First-principles data

Calculations on Mo2HgCaO8(1 1 2) in I-4, No. 82 with DFT (r2SCAN) yield a surface energy γ of 0.53 J m-2.
With DFT (r2SCAN), we obtain for Ga5Hf14Sc2C10Br in P6_3/mmc, No. 194 a formation enthalpy of -0.96 eV atom⁻¹.
Calculations on Ti3GeSiN6 in P2_1/m, No. 11 with DFT (r2SCAN) yield a magnetic moment per atom of 0.00 Bohr magnetons per atom.
Calculations on HgAg2GeS4 in Pc, No. 7 with hybrid DFT (HSE06) yield a calculated direct gap E_g^dir of 1.58 eV, a calculated band gap with SOC of 1.57 eV, a D_calc of 5.47 g/cm^3 and an E_compound − E_competing phases of -15 meV/atom. When HgAg2GeS4 (orthorhombic) is measured, the density is 5.629 g/cm³ (X-ray density).
Calculations on MoTa2N5(0 1 1) in Cmcm, No. 63 with r2SCAN+rVV10 yield a surface energy γ of 1.41 J m-2.
Calculations on Nb2GdO6 in P-1, No. 2 with DFT (r2SCAN) yield a Wulff shape elongation of 1.37, a degree of flatness of the equilibrium particle shape of 1.05, an area fraction of the dominant facet family in the Wulff shape of 21 %, an average surface energy of the equilibrium crystal shape of 0.88 J m-2, an energy of formation for a particle 5 nanometres in size of -3.017 eV atom⁻¹ and a sphericity of the Wulff shape of 0.90.
With derived from HSE06, and from the study of doping limits (r2SCAN, against HSE06's band edges), we obtain for Mg9CaSi10As20 in P2_1, No. 4 a width of the Fermi-level window between the doping limits of 0.70 eV.
Calculations on Mg12O13 in Cmme, No. 67 with DFT (r2SCAN) yield a calculated E_g of 3.33 eV.
Calculations on K2ZnN4 in Pbam, No. 55 with r2SCAN+rVV10 yield a bulk modulus B of 24 GPa.
Calculations on K17Na12 in I-43m with DFT (r2SCAN) yield a formation enthalpy of 0.01 eV atom⁻¹.
Calculations on K2BiTeS in P-1 with r2SCAN+rVV10 yield a formation enthalpy of -0.89 eV atom⁻¹.
Calculations on K3MoF6 in Ia-3 with DFT (r2SCAN) yield a D_calc of 2.90 g/cm^3, an E_compound − E_competing phases of 39 meV/atom and a cohesive energy of the solid of 4.23 eV atom⁻¹. Measurements on K3MoF6 ((NH4)3FeF6 type, Fm-3m) find a density of 3.23 g/cm³.
With DFT (r2SCAN), we obtain for V4Al2O13 in C2/m, No. 12 a D_calc of 3.61 g/cm^3, an E_compound − E_competing phases of 20 meV/atom and a cohesive energy of the solid of 6.00 eV atom⁻¹.
With DFT (r2SCAN), we obtain for the (30-32) surface of ZrPtGa in P-62m a surface energy γ of 1.75 J m-2.
With DFT (r2SCAN), we obtain for Ba2TlSbO6(3 1 -1) in C2/m, No. 12 an IP of 6.12 eV.
Calculations on AlPt5Zr(7 1 1) in C2/m, No. 12 with DFT (r2SCAN) yield a vacuum work function of 5.01 eV.
With DFT (r2SCAN), we obtain for ZnCs2GeSe4 in C2, No. 5 a D_calc of 4.29 g/cm^3, an E_compound − E_competing phases of -8 meV/atom and a cohesive energy of the solid of 3.13 eV atom⁻¹.
With DFT (r2SCAN), we obtain for RhZr2B6 in Pbam, No. 55 a bulk modulus B of 253 GPa.
With r2SCAN+rVV10, we obtain for GaIn6GdSe20 in P2_1, No. 4 a bulk modulus B of 17 GPa.
Calculations on Ga2V4O9 in P-3c1 with HSE06 (on a learned potential's structures, which DFT didn't relax again where its forces were small, with any size correction from that potential's own relaxations, and in HSE06's lattice) yield a lowest barrier to long-range interstitial H migration with the HSE06 hybrid functional of 0.71 eV.
With DFT (r2SCAN), we obtain for Ti9GeS16 in P-3m1, No. 164 a formation enthalpy of -1.47 eV atom⁻¹.
With r2SCAN+rVV10, we obtain for SnPtSbS4Cl3 in P-1, No. 2 a formation enthalpy of -0.72 eV atom⁻¹.
Calculations on Ru2CuBr6 in Cm, No. 8 with DFT (r2SCAN) yield a formation enthalpy of -0.36 eV atom⁻¹.
Calculations on MgCuYS3 in Pnma, No. 62 with r2SCAN+U, scaled to measurement yield a Mn²⁺ emission energy (r2SCAN+U) of 1.79 eV.
Calculations on UThO4 in P4/mmm, No. 123 with DFT (r2SCAN) yield an average volume per atom of 14.2 Å³ per atom.
Calculations on PbNb12MgSi4C6 in P-6, No. 174 with DFT (r2SCAN) yield a shear modulus of 94 GPa and a Young's modulus of elasticity of 242 GPa.
With DFT (r2SCAN), we obtain for PaCa2N3 in Cmcm, No. 63 an average volume per atom of 16.9 Å³ per atom.
Calculations on Ti12O23(0 0 1) in C2/m, No. 12 with DFT (r2SCAN) yield a surface energy γ of 0.64 J m-2.
With r2SCAN+rVV10, we obtain for Mo2SmTlO8 in Pbcn, No. 60 a bulk modulus B of 43 GPa.
Calculations on MgLa7 in Fm-3m, No. 225 with DFT (r2SCAN) yield a magnetic moment per atom of 0.00 Bohr magnetons per atom.
Calculations on CaCsAs(0 0 1) in P4/nmm, No. 129 with r2SCAN+rVV10 yield an IP of 2.14 eV.
With HSEsol, we obtain for HfLuBa2HO5 in P4/mmm, No. 123 a calculated E_g of 4.86 eV.